Simulation summary

When V2Se3 (R-3) is calculated with MS-PBEl, the net spin moment is 0.8 μB per atom.
When rhombohedral GdLiS2 (gadolinium lithium sulfide) (R-3m, No. 166) is calculated with revPBE0, the net spin moment is 1.8 μB per atom.
When MnAu3 (I4/mmm) is calculated with optB86b-vdW (remark: not the ground state), the net spin moment is 1.1 μB per atom.
When tetragonal La2Rh4FeSb3 (lanthanum rhodium iron antimonide) (P-4m2, No. 115) (lattice parameters set to La2Rh4FeAs3 values) is calculated with PBEsol, the net spin moment is 0.3 μB per atom.
We ran PBEsol on monoclinic intermetallic TiMo4Co (C2/m, No. 12) and found that its net spin moment is 0.3 μB per atom.
When orthorhombic Cr4Cu2CN (Pmm2, No. 25) (uniaxially strained by +1.5% along [001]) is calculated with MS1 (remark: doubtful), the net spin moment is 0.6 μB per atom.
We ran HSE06 on hexagonal ZrFe6Ge4Si2 (P6/mmm, No. 191) and found that its net spin moment is 0.0 μB per atom.
We ran HSE06 on monoclinic V2OF5 (C2, No. 5) ((001) plane strained biaxially by -3.6%) and found that its net spin moment is 0.4 μB per atom.
We ran PBEsol on TaTiMn4B2 (Amm2) (+1.6% uniaxial strain along [100]) and found that its net spin moment is 0.1 μB per atom.
We ran r²SCAN on cubic ZrNi4Sb (zirconium nickel antimonide) (F-43m, No. 216) ((001) plane strained biaxially by +2.4%) and found that its net spin moment is 0.2 μB per atom.
We ran LAK on AlB2-type CrB2 (P6/mmm) (-1% uniaxial strain along [0001]) and found that its net spin moment is 0.0 μB per atom.
We ran MVS on BaCaRuAlO6 (F-43m) (remark: not the ground state) and found that its net spin moment is 0.3 μB per atom.
We ran r²SCAN on tetragonal intermetallic UFeGa5 (P4/mmm, No. 123) (uniaxially strained by +2% along [110]) (remark: doubtful: the run may have ended in a false, metastable or unconverged electronic or spin state) and found that its net spin moment is 0.2 μB per atom.
We ran r²SCAN on tetragonal ordered W1.5Mo0.5CuCo5 (P4/mmm, No. 123) (pressure: 5 GPa) (remark: doubtful: a reported test of magnetic order or of stability may not show what is said of it) and found that its net spin moment is 0.3 μB per atom.
When cubic BaNi4InO7 (barium nickel indium oxide) (F-43m, No. 216) (noncollinear tetrahedral spin configuration) is calculated with WC, the net spin moment is 0.0 μB per atom.
When PbVO3 (P21/m) (spins ferromagnetic) is calculated with r²SCAN, the net spin moment is 0.2 μB per atom.
When cubic intermetallic TaTi2 (Fd-3m, No. 227) is calculated with PBEsol, the net spin moment is 0.5 μB per atom.
We ran vdW-DF2 on rhombohedral intermetallic Co2In2Cu (R3m, No. 160) (lattice parameters set to Co2Ag2Cu values) and found that its net spin moment is 0.4 μB per atom.
When monoclinic C14H24N2NiO15P4 (C2/c, No. 15) ((001) plane strained biaxially by +1%) is calculated with LDA, the net spin moment is 0.0 μB per atom.
We ran PBEsol on tetragonal MnN (manganese nitride) (I4/mmm, No. 139) ((001) plane strained biaxially by +2%) and found that its net spin moment is 0.0 μB per atom.
We ran BEEF-vdW on tetragonal intermetallic MnFe2Pt2Ni5 (P4/mmm, No. 123) and found that its net spin moment is 1.2 μB per atom.
When NbNiPt (Pma2) is calculated with PBEsol, the net spin moment is 0.1 μB per atom.
We ran rev-vdW-DF2 on trigonal ReCl6 (rhenium chloride) (P-31m, No. 162) and found that its net spin moment is 0.1 μB per atom.
We ran r²SCAN on tetragonal intermetallic Fe2AgGa3 (P4/mmm, No. 123) ((110)-layered antiferromagnetic order) and found that its net spin moment is 0.0 μB per atom.